Li₂AgIn (F4̄3m, cubic)
functional: LDA
C44: 44.94 GPa
Poisson's ratio (Voigt–Reuss–Hill average): 0.324

NbAs (I41md), on the lattice of NbP
functional: MACE-MPA-0 (machine-learned potential)
GH: 130.5 GPa
VRH Young's modulus: 347.6 GPa
C11: 549.7 GPa
C12: 312.9 GPa
C13: 267.7 GPa
C33: 385.8 GPa

RbPb₂AsBr₂ (P6̄m2, hexagonal)
functional: rev-vdW-DF2
GH: 12.43 GPa
VRH Young's modulus: 32.43 GPa
C11: 37.65 GPa
C12: 22.41 GPa
C13: 19.09 GPa

ZnBi₂O₆ (Pmn2₁, orthorhombic), -1.2% [010] uniaxial strain
functional: PBE
remark: doubtful: the gap is so narrow that the bands may be crossed or inverted
calculated minimum direct energy gap: 0.075 eV
measured: ZnBi2O6 (P42/mnm): band gap 1.8 eV (approximate, n-type conductor)

K₂ClBr (P4/mmm, tetragonal)
functional: PBE
B0: 17 GPa

SnSi₇ (P3m1, trigonal), +2% equibiaxial strain in (0001)
functional: rev-vdW-DF2
density of states N(E) averaged over approximately EF ± 0.2 eV: 0.070 states/eV per atom

Pb₄C₃Ge (Cm, monoclinic)
functional: PBEsol
E_f: 0.8 eV/atom

TiGeO4 (Pmmm), -2% uniaxial strain along [100]
functional: HSE06
calculated minimum direct energy gap: 3.081 eV

double perovskite Rb₂AgSbCl₆
functional: PET-MAD-S 1.6 (machine-learned potential)
volume: 30 Å³ per atom

Ti₂CN (R3̄m, rhombohedral)
functional: PBE
density of states N(E) averaged over approximately EF ± 0.2 eV: 0.329 states/eV per atom

NdRh₃C (Pm3̄m, cubic), +1.5% equibiaxial strain in (001)
functional: PBEsol
elastic strain energy: 6.060 meV/atom
average in-plane normal stress (+ tensile, − compressive): 4.500 GPa

Hf4AuCuAl6 (C2/m), +1% biaxial strain in the (001) plane
functional: PBEsol
a: 8.975 Å
b: 5.306 Å
c lattice constant: 9.061 Å
calculated density: 9.332 g/cm3
nearest-neighbor distance averaged over all atoms: 2.717 Å
minimum first-shell coordination distance d_min of Al: 2.505 Å

CaMgOS (R3m, rhombohedral)
functional: HSE06@PBE
calculated minimum direct energy gap: 3.285 eV

β-cobalt aluminide
functional: WC
volume: 11 Å³ per atom

CsCl-type LiAg (Pm-3m)
functional: PW91
remark: doubtful
mean Fermi velocity ⟨vF⟩: 9.980 10⁵ m/s

Pb4Te3Se, sheet
functional: PBE
remark: doubtful
electron affinity χ: 3.4 eV